Calculated properties

- CsLiCl₂ (space group P4/nmm, No. 129): LAK theoretical minimum direct energy gap 6.029 eV
- ZnCd₂Al₂S₆ (space group P1, No. 1): HISS theoretical E_gap 3.80 eV